Calculations on a surface Ta atom (bonded to 5 N, and to O of the adsorbate; 0.7 Å below the adsorbate-free surface's top heavy atom; one of 2 alike) beside intact adsorbed hexafluoroacetylacetone (enol) on distorted form of the adsorbate-free c-TaN(100) surface (coverage 0.65 × 10¹⁴ cm⁻²) with RPBE ΔSCF on r2SCAN+rVV10 geometries (remark: its lab check passed, but had no case like this; the thin slab distorts; the surface is metastable, as it has a lower form; the slab is probably too thin, so it may be 0.4 eV off) yield a core-level Ta 4f7/2 binding-energy shift (relative to the substrate's own line) of 0.01 eV.